With r2SCAN meta-GGA, we obtain for a freestanding 1.17-nm-thick (001)-oriented thin film of MoSi₂ (No. 139) (9 atomic planes, both surfaces ending in Si 1.29 Å above the adjacent Mo plane as cut, ordered N overlayer adsorbed on the upper surface at 9.7 atoms nm⁻², current in the [010] direction at 300 K, from atomic-sphere projections) a share of the ballistic conductance (on the adsorbed N) of 8.4 %, a share of the ballistic conductance (layer 1 from the top, Si) of 1.8 %, a share of the ballistic conductance (layer 2 from the top, Mo) of 33.5 %, a share of the ballistic conductance (layer 3 from the top, Si) of 1.4 %, a share of the ballistic conductance (layer 4 from the top, Si) of 1.0 % and a share of the ballistic conductance (layer 5 from the top, Mo) of 16.5 %.

With r2SCAN+rVV10 on r2SCAN geometries, we obtain for an extra Sc atom in organosilicate glass (SiCOH) with two methyl groups to three Si (charge +1, mean over cells) (remark: not checked against measurements; the glass is a bond-switching model; charge or spin leaves the guest in some cells; an electronic state is unsure; a saddle is unconfirmed; a lower path may be missing) a barrier to migrate 10 Å from its lowest site of 4.14 eV.

Calculations on P_W in free-standing monolayer 2H-WSe₂ with HSE06 hybrid DFT (remark: a lower bound, as the guest's own compounds aren't counted; not checked against measurements) yield a formation energy when neutral (W-rich, with P from black P) of 4.65 eV and a formation energy when neutral (Se-rich, with P from black P) of 2.71 eV.

Calculations on the reaction HF(g) → HF(surface, split or whole) on initially adsorbate-free monoclinic ZrO₂(001) (restructured, HF uptake of 2.8 molecules nm⁻²) (lateral cell area of 1.07 nm²) with RPA@PBEsol//r2SCAN+rVV10 (remark: not checked against measurements; a rebuilt layer, which a real surface needn't reach) yield a mean reaction energy (from zero up to this coverage) of -2.19 eV.

Calculations on a free-standing (-111) film of 6 cation layers cut from monoclinic (P21/c) ZrO2 (with 2 H2O taken up on each face, doped with 2 Gd for Zr and 1 O vacancy per 44 Å² cell, dopants in the outermost cation layer) with LDA on r2SCAN+rVV10 geometries (remark: the same calculation in r2SCAN+rVV10 missed its lab check) yield a segregation energy from the film's middle (negative if favorable) of -0.853 eV per Gd.

Calculations on the band of the rock of CH3 bonded to three Mo (mixed with the torsion of CH3 bonded to three Mo; the lower in wavenumber of 2 such; one mode per cell) at the reacting site before the step Me* + H* → CH4 (earlier: CH4 dissociates at a bond to H) on pristine Mo(110) (lateral cell size 1.1 nm²) with rev-vdW-DF2 (remark: such values missed their lab check in r2SCAN+rVV10) yield a harmonic wavenumber of 439 cm-1.

Calculations on the Mg_Si–Ga_Si center in 4H-SiC (4H polytype, charge 0, spin 3/2, on the hexagonal site of Si and the quasi-cubic site of Si, about Cs symmetry, nucleus: Si with 4 C at 1.86 to 1.88 Å, 3.89 Å from the atom with the most spin, mean of 2 alike) with HSE06 hybrid DFT (remark: the isotropic part lacks core polarization) yield a principal ²⁹Si hyperfine value (smallest in size) of 8.38 MHz, a principal ²⁹Si hyperfine value (middle in size) of 9.43 MHz and a principal ²⁹Si hyperfine value (largest in size) of 9.54 MHz.

Calculations on Al(CH₃)₂Cl(ads) → Al(CH₃)₂(ads) + Cl(ads) on Al₃Ti(110) (Al termination, Al precoverage 17.1 nm⁻²) (simulation cell of 1.4 nm² in the surface plane) with r2SCAN+rVV10//rev-vdW-DF2 (remark: the same calculation in rev-vdW-DF2 missed its lab check on clean surfaces' barriers) yield an activation barrier from the adsorbed reactant of 0.34 eV and an energy of the transition state relative to the gas-phase reactant of -0.56 eV.

With rev-vdW-DF2//r2SCAN+rVV10, we obtain for the ligand transfer F* + AlCl2(CH3) → Cl* + AlFCl(CH3), which hands Cl to a top Sc atom (originally bonded to 5 F) on ScF3(100) at its fivefold site (1.62 nm² cell) (remark: not checked against measurements) an energy of the most strongly bound state found (relative to the separated reactants) of -2.88 eV and a reaction energy (from the most strongly bound state found to the separated products) of 2.75 eV.

With rev-vdW-DF2, we obtain for the band of the antisymmetric Al-O stretch of O bonded to three Al and Hf (mixed with the Al-O stretch of O bonded to three Al and Hf; Hf-O stretch of O bonded to three Al and Hf; the lower in wavenumber of 2 such; one mode per cell) at the reacting site before the step HfCl3* → HfCl2* + Cl* (earlier: HfCl4 dissociates at its bond to Cl) on α-Al₂O₃(0001) surface without adsorbates (lateral cell size 1.4 nm²) (remark: other bonds also changed, which the equation doesn't show) a mean length of the stretching bonds of 1.835 Å.

Calculations on gaseous Mg(OH)(OiPr) (name: hydroxo(isopropoxo)magnesium) with G0W0@ωB97X-D3(BJ)//ωB97X-D3(BJ) yield a binding energy of occupied level 1 (counted from the highest, with levels of like energy grouped) of 9.7 eV.

Calculations on a Ga vacancy near the interface of HfO2 on GaAs(110) (5.0 Å into the GaAs from interface 2, the lower (110) face of GaAs against HfO2, at a site bonded to 4 As) with TASK (remark: one site in one model; the defect moves or rebonds away from this site; the same calculation in HSE06 missed its lab check) yield a transition level above valence band of GaAs (+1/-2) of 0.31 eV.

Calculations on an O atom (bonded to 2 In and 2 Zn at 1.95 to 2.21 Å) in amorphous InZnO_x (In/Zn = 1/5) (defect-free quenched configuration #6) with HSE06 on r2SCAN geometries (remark: such values missed their lab check; a learned potential made the glass; the sign means little, as η is near 1) yield a quadrupole coupling C_Q of ¹⁷O of -2.32 MHz.

Calculations on the reaction O(surface) + 1/2 S2(g) → S(surface) + 1/2 O2(g) on initially bare bixbyite Y2O3(111), after replacing 3.1 O per nm² by S (1.94 nm² cell) with RPBE//r2SCAN+rVV10 (remark: not checked against measurements) yield a mean reaction energy (from zero up to this coverage) of 1.67 eV.

With r2SCAN+rVV10 with HSE06 band edges, we obtain for Au_Mo in α-MoO₃ (No. 62) a highest stable charge of 1 e.

Calculations on the v_N–Ca_Al center in wurtzite AlN (M_tot = 0 μ_B at q = 0, M_tot = 1 μ_B at q = -1) with DD-r2SCAN yield a mass-weighted displacement ΔQ between the charge states (0/-1) of 1.56 amu^½ Å and a largest displacement of an atom between the charge states (0/-1) of 0.14 Å.

With r2SCAN+rVV10//rev-vdW-DF2, we obtain for Hf(NH3)CpCl3 adsorbed on Hf/N-terminated HfN(100) (remark: the same calculation in rev-vdW-DF2 missed its lab check; an adsorbate's ring lies on the surface, and has nearly left its metal) a formation energy (against Hf(s), CH4(g), HCl(g), NH3(g) and H2(g)) of -4.46 eV.

With r2SCAN meta-GGA, we obtain for an In atom (bonded to 5 O; 3.59 Å from the defect) at an O vacancy (charge +2; the missing O was bonded to 2 In and 1 Ga; nearest metals Ga at 1.3 Å, In at 2.4 Å, In at 2.5 Å, Zn at 2.9 Å and In at 3.3 Å) in In-Ga-Zn oxide (amorphous, 10:1:1 metal atomic ratio) (remark: not checked against measurements; a learned potential made the glass; includes a lasting rearrangement of the glass; without the cell's charged background, about 0.2 eV higher per unit of positive charge; with the core hole its sign may differ) an initial-state In 1s binding-energy shift (relative to its element's mean in the defect-free film) of 0.17 eV and an initial-state In 1s binding-energy shift (relative to the same atom without the defect) of 0.00 eV.

Calculations on a Ge DB (Si3≡Ge•) near the relaxed-Si₀.₇₅Ge₀.₂₅(001)/SiO₂ interface (0.5 Å into the Si0.75Ge0.25 from interface 2, total charge 0, reaction: Ge• + HF → Ge-F + H) with r2SCAN+rVV10 (remark: one path at one site in one model; the released atom ends up bonded, not free; not checked against measurements) yield an energy of the initial state relative to the neutral dangling bond alone and HF in the gas of -0.32 eV and an energy of the transition state relative to the neutral dangling bond alone and HF in the gas of 0.94 eV.

Calculations on the aqueous species Pd(C₃H₂O₄)₂²⁻ (square planar, singlet, ligand bound by 4 carboxyl O; ligand, in any protonation state: malonate) with ωB97M-V/SMD//B3LYP-D4 with no outer waters yield a HOMO energy of -9.581 eV, a LUMO energy (may be a diffuse state) of 0.475 eV, a continuum solvation energy of -701.2 kJ/mol and a dipole moment (about the center of mass) of 5.25 D.

Calculations on a surface Ni atom (bonded to 4 Si, and to Zr of the adsorbate; level with the adsorbate-free surface's top heavy atom) beside intact adsorbed ZrCp(NMe2)3 on bare (010) surface of NiSi (space group Pnma, b < a and b < c) (adsorbate coverage of 0.44 per nm²) with PBEsol ΔSCF on r2SCAN+rVV10 geometries (remark: its lab check passed, but had no case like this; the thin slab distorts; the surface is metastable, as it has a lower form; partly dissociated, with a bond stretched by over 18%) yield a core-level Ni 2p3/2 binding-energy shift (relative to the substrate's own line) of -0.73 eV.

With DLPNO-CCSD(T)/CBS//B3LYP-D4 plus ωB97M-V/SMD solvation, we obtain for Si-H bond oxidation by H₂O₂ together with F⁻ in water, with the Si(SiH₃)(OH)₂-H cluster representing silicon (1 mol dm⁻³ preassociated etchant, 3 further water molecules treated explicitly, oxidation in more than one elementary step) (remark: this method missed its lab check) a Gibbs energy of the reactant complex relative to the separated reactants (25 °C) of 8.3 kJ/mol, a Gibbs energy of the first transition state relative to the separated reactants (Si-O forms and 2 H transfers, 25 °C) of 88.6 kJ/mol, a Gibbs energy of the intermediate relative to the separated reactants (adduct, 25 °C) of 42.2 kJ/mol, a Gibbs energy of the second transition state relative to the separated reactants (H-O forms, Si-H breaks, O-O breaks and 2 H transfers, 25 °C) of 92.3 kJ/mol and a Gibbs energy of the product complex relative to the separated reactants (25 °C) of -445.0 kJ/mol.

With HSE06 on r2SCAN geometries, we obtain for an H atom (of a hydroxyl; nearest O at 0.975 and 1.93 Å; its O has Ga at 1.91 Å (which has 5 O), Zn at 1.94 Å (4 O)) at interstitial H (charge +1; as a hydroxyl; nearest metals Zn at 2.3 Å, Ga at 2.4 Å, Ga at 2.9 Å, Zn at 3.0 Å and Ga at 3.1 Å) in amorphous GaZnO_x (Ga/Zn = 2/1) (remark: such values missed their lab check, which had only other elements; a learned potential made the glass; includes a lasting rearrangement of the glass) a quadrupole coupling C_Q of ²H of 0.264 MHz and a field-gradient asymmetry η of 0.11.

With HSE06 hybrid DFT, we obtain for a Si atom (bonded to 4 O at 1.60 to 1.68 Å; 4.1 Å from the defect's centre; 0.9 Å into the amorphous SiO2 from the SiO2/Hf0.5Zr0.5O2 interface nearest the channel's lower face) at interstitial H (charge +1; 1.2 Å into the amorphous SiO2 from the SiO2/Hf0.5Zr0.5O2 interface nearest the channel's lower face) in a stack of Si(001)/SiO₂/Hf₀.₅Zr₀.₅O₂ stack (remark: one small model of the interface) an intrinsic-atomic-orbital (IAO) charge of Si (ground state) of 1.77 e.